Computed values

We ran r2SCAN on an In atom (neighbours O at 2.04, 2.06, 2.07 and 2.10 Å; H at 2.30 Å; nearest metal Zn at 3.21 Å; 2.3 Å from the defect) at interstitial H (charge 0; as H on metal; nearest metals Zn at 1.7 Å, In at 2.3 Å, Zn at 2.5 Å, Ga at 2.6 Å and Ga at 3.2 Å) in a-InGaZnO (In:Ga:Zn = 1:3:6) (remark: a learned potential made the glass; the structure isn't a minimum in HSE06; this form is never the stable one in HSE06) and found that its s contribution to the local spin moment in the PAW sphere is -0.006 electrons, its p-orbital spin population in the atom's PAW sphere is -0.007 electrons and its atomic d spin population ρ_d within the PAW radius is 0.002 electrons.
When an In atom (neighbours O at 2.01, 2.06, 2.08 and 2.09 Å; nearest metal Ga at 3.20 Å; 2.88 Å from the defect) at interstitial H (charge 0; as H on metal; nearest metals Zn at 1.7 Å, Ga at 2.0 Å, In at 2.9 Å, In at 3.0 Å and Ga at 3.2 Å) in a-InGaZnO (In:Ga:Zn = 2:1:2) is calculated with HSE06 on r²SCAN geometries (remark: a learned potential made the glass; the structure isn't a minimum in HSE06; this form is never the stable one in HSE06), the s contribution to the local spin moment in the PAW sphere is -0.001 electrons, the p-orbital spin population in the atom's PAW sphere is -0.001 electrons and the atomic d spin population ρ_d within the PAW radius is 0.000 electrons.
We ran LAK on r²SCAN geometries on a Ga atom (neighbours O at 1.85, 1.87, 1.89, 2.00 and 2.17 Å; nearest metal Ga at 2.92 Å; 4.64 Å from the defect) at an O vacancy (charge +1; the missing O was bonded to 1 In, 2 Ga and 1 Zn; nearest metals Ga at 1.8 Å, In at 2.3 Å, Zn at 2.7 Å, Ga at 2.8 Å and Zn at 3.2 Å) in amorphous In-Ga-Zn oxide (In:Ga:Zn = 1:4:1) (remark: a learned potential made the glass; this form is never the stable one in HSE06) and found that its s contribution to the local spin moment in the PAW sphere is 0.007 electrons, its p-orbital spin population in the atom's PAW sphere is 0.005 electrons and its atomic d spin population ρ_d within the PAW radius is 0.001 electrons.
When an O atom (neighbours Ga at 1.85 Å (which has 3 O), In at 2.18 Å (5 O), In at 2.20 Å (6 O); 3.18 Å from the defect) at an O vacancy (charge +1; the missing O was bonded to 1 Ga and 3 Zn; nearest metals Ga at 1.8 Å, Zn at 2.1 Å, Zn at 2.9 Å, Zn at 3.1 Å and Ga at 3.3 Å) in non-crystalline InGaZnO4 formed by cooling at 3 kelvin per picosecond is calculated with r2SCAN (remark: a learned potential made the glass; it may ionize in a larger cell; this form is never the stable one in HSE06), the s contribution to the local spin moment in the PAW sphere is 0.005 electrons and the p-orbital spin population in the atom's PAW sphere is 0.052 electrons.
When a Ga atom (neighbours O at 1.82, 1.86 and 1.94 Å; nearest metal Zn at 2.96 Å; 1.9 Å from the defect) with the most spin in its sphere at an O vacancy (charge +1; the missing O was bonded to 2 Ga and 1 Zn; nearest metals Ga at 1.9 Å, Zn at 2.0 Å, Ga at 2.2 Å, Ga at 3.2 Å and Ga at 3.5 Å) in amorphous Ga-Zn oxide (Ga:Zn = 2:1) is calculated with HSE06 on r²SCAN geometries (remark: a learned potential made the glass; this form is never the stable one in HSE06), the s contribution to the local spin moment in the PAW sphere is 0.146 electrons, the p-orbital spin population in the atom's PAW sphere is 0.127 electrons and the atomic d spin population ρ_d within the PAW radius is 0.008 electrons.
When an H atom (neighbours Ga at 1.55 Å (which has 4 O); nearest O at 2.52 and 2.56 Å) at an O vacancy holding one H (charge 0; as H on metal; the missing O was bonded to 3 Ga; nearest metals Ga at 1.2 Å, Ga at 1.8 Å, Ga at 2.5 Å, Ga at 3.1 Å and Ga at 3.2 Å) in a-Ga2O3 is calculated with HSE06 on r²SCAN geometries (remark: a learned potential made the glass; this form is never the stable one in HSE06), the s contribution to the local spin moment in the PAW sphere is 0.004 electrons.
When an O atom (neighbours Zn at 1.97 Å (which has 4 O), In at 2.02 Å (4 O), In at 2.23 Å (6 O), In at 2.48 Å (6 O); 2.42 Å from the defect) at an O vacancy (charge +1; the missing O was bonded to 2 In and 2 Zn; nearest metals Zn at 1.8 Å, Zn at 1.9 Å, In at 2.0 Å, In at 2.4 Å and Ga at 3.7 Å) in a-InGaZnO (In:Ga:Zn = 2:1:1) is calculated with r2SCAN (remark: a learned potential made the glass; it may ionize in a larger cell; this form is never the stable one in HSE06), the s contribution to the local spin moment in the PAW sphere is 0.005 electrons and the p-orbital spin population in the atom's PAW sphere is 0.042 electrons.
When a Zn atom (neighbours O at 1.90, 1.95 and 2.09 Å; nearest metal Zn at 2.82 Å; 1.38 Å from the defect) at an O vacancy holding one H (charge 0; as H on metal; the missing O was bonded to 1 Ga and 3 Zn; nearest metals Zn at 1.4 Å, Ga at 1.8 Å, Ga at 3.2 Å, Zn at 3.4 Å and Ga at 3.6 Å) in a-InGaZnO (In:Ga:Zn = 1:3:2) is calculated with HSE06 on r²SCAN geometries (remark: a learned potential made the glass; this form is never the stable one in HSE06), the s contribution to the local spin moment in the PAW sphere is 0.034 electrons, the p-orbital spin population in the atom's PAW sphere is 0.036 electrons and the atomic d spin population ρ_d within the PAW radius is 0.007 electrons.
We ran HSE06 on r²SCAN geometries on an In atom (neighbours O at 2.04, 2.04, 2.06 and 2.07 Å; nearest metal Ga at 3.26 Å; 4.85 Å from the defect) at an O vacancy (charge +1; the missing O was bonded to 1 In, 1 Ga and 1 Zn; nearest metals Ga at 1.9 Å, Zn at 2.4 Å, In at 2.5 Å, Zn at 2.9 Å and In at 3.5 Å) in a-InGaZnO (In:Ga:Zn = 4:2:3) (remark: a learned potential made the glass; it may ionize in a larger cell; this form is never the stable one in HSE06) and found that its s contribution to the local spin moment in the PAW sphere is 0.006 electrons, its p-orbital spin population in the atom's PAW sphere is 0.002 electrons and its atomic d spin population ρ_d within the PAW radius is 0.001 electrons.
We ran r2SCAN on a Zn atom (neighbours O at 1.90, 1.99 and 2.06 Å; nearest metal Zn at 2.73 Å; 1.7 Å from the defect) with the most spin in its sphere at an O vacancy (charge +1; the missing O was bonded to 1 Ga and 2 Zn; nearest metals Zn at 1.7 Å, Zn at 1.8 Å, Ga at 2.5 Å, Zn at 2.7 Å and Zn at 2.8 Å) in amorphous Ga-Zn oxide (Ga:Zn = 1:5) (remark: a learned potential made the glass; this form is never the stable one in HSE06) and found that its s contribution to the local spin moment in the PAW sphere is 0.071 electrons, its p-orbital spin population in the atom's PAW sphere is 0.066 electrons and its atomic d spin population ρ_d within the PAW radius is 0.003 electrons.
When an In atom (neighbours O at 2.10, 2.11, 2.14 and 2.18 Å; nearest metal Zn at 2.81 Å; 2.06 Å from the defect) with the most spin in its sphere at an O vacancy (charge +1; the missing O was bonded to 3 In and 1 Zn; nearest metals Zn at 1.9 Å, In at 2.1 Å, In at 2.4 Å, In at 2.7 Å and Zn at 3.6 Å) in a-InGaZnO (In:Ga:Zn = 1:1:2) is calculated with HSE06 on r²SCAN geometries (remark: a learned potential made the glass; it may ionize in a larger cell; this form is never the stable one in HSE06), the s contribution to the local spin moment in the PAW sphere is 0.139 electrons, the p-orbital spin population in the atom's PAW sphere is 0.062 electrons and the atomic d spin population ρ_d within the PAW radius is 0.009 electrons.
We ran LAK on r²SCAN geometries on an O atom (neighbours Ga at 1.82 Å (which has 4 O), Ga at 1.90 Å (3 O), Ga at 1.95 Å (5 O); 3.29 Å from the defect) at an O vacancy holding one H (charge 0; as H on metal; the missing O was bonded to 2 Ga and 1 Zn; nearest metals Ga at 1.9 Å, Ga at 2.0 Å, Zn at 2.3 Å, Ga at 3.2 Å and Ga at 3.3 Å) in amorphous GaZnO_x (Ga/Zn = 5/1) (remark: a learned potential made the glass; it may ionize in a larger cell; this form is never the stable one in HSE06) and found that its s contribution to the local spin moment in the PAW sphere is 0.006 electrons and its p-orbital spin population in the atom's PAW sphere is 0.045 electrons.